Computed values

thortveitite (Sc2Si2O7), (110) surface plane, film thickness 10.1 Å by AM05 (remark: doubtful: it includes the strain energy of another functional's geometry) => surface energy 0.93 J/m2
rock-salt ScN, (001) surface plane, film thickness 13.6 Å by rev-vdW-DF2 => surface energy 1.49 J/m2
Bi2Sb2Se3Te3 in C2/m, monoclinic, (010) surface plane, film thickness 6.3 Å by MACE-MPA-0 (machine-learned potential) => surface energy 0.37 J/m2
MnS2 in Pa-3, cubic, (001) surface plane, film thickness 11.0 Å by LDA (remark: doubtful: it includes the strain energy of another functional's geometry) => surface energy 1.54 J/m2
Hf2TaNbC4 in P4/mmm, tetragonal, (110) surface plane, film thickness 4.6 Å by PBE => surface energy 1.74 J/m2
NbP in I41md, (110) surface, 8.2 Å film by WC (remark: doubtful: it includes the strain energy of another functional's geometry) => surface energy 2.45 J/m2
Ga3Al2P2As3 in Imm2, (100) surface, 4.0 Å film by LDA (remark: doubtful: it includes the strain energy of another functional's geometry) => surface energy 0.77 J/m2
CdZn3O4 in P3m1, trigonal, (11-20) surface plane, film thickness 4.9 Å by MACE-MPA-0 (machine-learned potential) => surface energy 0.79 J/m2
Pb3S2Se in Immm, orthorhombic, (010) surface plane, film thickness 12.0 Å by PET-MAD-S 1.6 (machine-learned potential) => surface energy 0.16 J/m2
HfTaC2 in R-3m, rhombohedral, (11-20) surface plane, film thickness 6.4 Å by PET-OMAD-S (machine-learned potential) => surface energy 3.65 J/m2
TiNbGe4 in F222, (110) surface, 6.6 Å film by PET-MAD-S 1.6 (machine-learned potential) => surface energy 1.50 J/m2
Heusler VMn2Al in Fm-3m, (110) surface, 8.1 Å film by r2SCAN (remark: doubtful: it includes the strain energy of another functional's geometry) => surface energy 2.02 J/m2
VSiC2 in R3m, rhombohedral, (11-20) surface plane, film thickness 9.3 Å by PET-OMAD-S (machine-learned potential) => surface energy 2.33 J/m2
MnCu in R-3m, rhombohedral, (11-20) surface plane, film thickness 7.7 Å by PET-OMat-S (machine-learned potential) (remark: not the ground state) => surface energy 1.73 J/m2
Ni in Fm-3m, (110) surface, 14.7 Å film by MACE-MPA-0 (machine-learned potential) => surface energy 3.26 J/m2; vs experiment: Ni (fcc, Fm-3m): mean surface energy 1.8 J/m²
δ-TiN, (110) surface plane, film thickness 8.9 Å by PBE (remark: doubtful: it includes the strain energy of another functional's geometry) => surface energy 2.63 J/m2
IrGe in Pnma, (001) surface, 6.3 Å film by MACE-MPA-0 (machine-learned potential) => surface energy 1.34 J/m2
Ni2B in I4/mcm, (100) surface, 7.4 Å film by LDA => surface energy 3.39 J/m2
IrPtGeSi in Pmc21, (010) surface, 6.1 Å film by PBEsol => surface energy 2.13 J/m2
Hg2Zn3S5 in R3m, rhombohedral, (11-20) surface plane, film thickness 7.8 Å by r2SCAN => surface energy 0.31 J/m2
InAlAsSb in P3m1, (11-20) surface, 6.5 Å film by LDA (remark: doubtful: it includes the strain energy of another functional's geometry) => surface energy 0.64 J/m2
bcc Fe in Im-3m, (111) surface, 9.8 Å film by CHGNet 0.3.0 (machine-learned potential) => surface energy 1.72 J/m2; vs experiment: Fe (Im-3m): mean surface energy 1.95 J/m²
TaNb2HfC3 in R3m, rhombohedral, (11-20) surface plane, film thickness 7.9 Å by PET-OMAD-S (machine-learned potential) => surface energy 3.12 J/m2
MoP in P-6m2, (11-20) surface, 9.6 Å film by LDA (remark: doubtful: it includes the strain energy of another functional's geometry) => surface energy 2.84 J/m2
W2GeSi in P-6m2, hexagonal, (11-20) surface plane, film thickness 6.3 Å by r2SCAN => surface energy 1.70 J/m2
Nb2C in P-3m1, trigonal, (10-10) surface plane, film thickness 8.1 Å by PBEsol (remark: doubtful: it includes the strain energy of another functional's geometry) => surface energy 3.35 J/m2
bcc W, (111) surface plane, film thickness 14.6 Å by PET-MAD-S 1.6 (machine-learned potential) => surface energy 4.00 J/m2; vs experiment: W (Im-3m): mean surface energy 2.9 J/m² (crystal-vapour)
Li3Au in Fm-3m, cubic, (110) surface plane, film thickness 6.6 Å by MACE-MPA-0 (machine-learned potential) => surface energy 0.57 J/m2
Pb3SnSeTe3 in P4/mmm, (110) surface, 12.9 Å film by r2SCAN (remark: doubtful: it includes the strain energy of another functional's geometry) => surface energy 0.12 J/m2
PdNi2 in P-3m1, trigonal, (11-20) surface plane, film thickness 6.6 Å by PET-OMat-S (machine-learned potential) => surface energy 1.85 J/m2
Co3Pd4 in C2/m, (100) surface, 10.5 Å film by LDA => surface energy 2.18 J/m2
NaBiS2 in R-3m, rhombohedral, (11-20) surface plane, film thickness 16.1 Å by PBE (remark: doubtful: it includes the strain energy of another functional's geometry) => surface energy 0.42 J/m2